At the r²SCAN+rVV10 level, a gain peak (mostly the C-O stretch of O bonded to C and W) in the infrared difference spectrum (after less before, reacting groups only, field normal to the surface, 20 cm-1 line width) of the step Mo(CO)6 → Mo(CO)5* + CO* on bare W(110) (1.1 nm² cell) (remark: not checked against measurements; the product may have lower forms) shows an infrared intensity gained (per cell, as that of one line of the same height) of 5.0 km/mol. At the r²SCAN+rVV10 level, a gain peak (mostly the scissor of PH2 bonded to Si) in the infrared difference spectrum (after less before, reacting groups only, field normal to the surface, 20 cm-1 line width) of the step PH3(g) → PH2* + H* (at the two atoms of one dimer (bare Si and bare Si)) on clean Si(001)-2×1 (2.4 nm² cell) (remark: not checked against measurements; the product may have lower forms) shows an infrared intensity gained (per cell, as that of one line of the same height) of 2.1 km/mol. According to r²SCAN+rVV10, a gain peak (mostly the O-H stretch of hydrogen-bonded OH bonded to Si) in the infrared difference spectrum (after less before, reacting groups only, field normal to the surface, 20 cm-1 line width) of the step O-HfI3* + H2O → O-HfI2(OH)* + HI (earlier: HfI4 binds at O-H and loses I as HI) on low-cristobalite SiO₂(101) (single-silanol coverage: 4.9 nm⁻²) (cell covering 1.6 square nanometres) (remark: not checked against measurements; the product may have lower forms) has an infrared intensity gained (per cell, as that of one line of the same height) of 150 km/mol. At the r²SCAN+rVV10 level, a gain peak (mostly the umbrella of CH3 bonded to Si) in the infrared difference spectrum (after less before, reacting groups only, field normal to the surface, 20 cm-1 line width) of the step O-H* + SiMe3(NMe2) → O-SiMe3* + HNMe2 on TiN(111), with a full layer of O in the places of the next N, and H on one O in three (0.9 nm² cell) (remark: not checked against measurements; an idealized termination; the product may have lower forms) shows an infrared intensity gained (per cell, as that of one line of the same height) of 24 km/mol. At the r²SCAN+rVV10 level, a gain peak (mostly the scissor of NH2 bonded to Si) in the infrared difference spectrum (after less before, reacting groups only, field normal to the surface, 20 cm-1 line width) of the step N-HfCl(NH2)2* + NH3 → N-Hf(NH2)3* + HCl (earlier: HfCl4 binds at N-H and loses Cl as HCl, then NH3 replaces the grafted group's Cl with NH2, releasing HCl (twice)) on β-Si₃N₄(0001) surface terminated with 6.0 NH₂ and 6.0 NH per nm² (cell covering 1.5 square nanometres) (remark: not checked against measurements; the product may have lower forms) shows an infrared intensity gained (per cell, as that of one line of the same height) of 84 km/mol. According to r²SCAN+rVV10, a gain peak (mostly the Ge-H stretch of GeH bonded to three Si) in the infrared difference spectrum (after less before, reacting groups only, field normal to the surface, 20 cm-1 line width) of the step O-H* + HfCl4 → O-HfCl3* + HCl on Si₀.₅Ge₀.₅(100) with each dimer bearing OH at its Si end and H at its Ge end, on alternating sides from dimer to dimer along the row (cell covering 1.2 square nanometres) (remark: not checked against measurements; one random arrangement of the alloy; the product may have lower forms) has an infrared intensity gained (per cell, as that of one line of the same height) of 16 km/mol.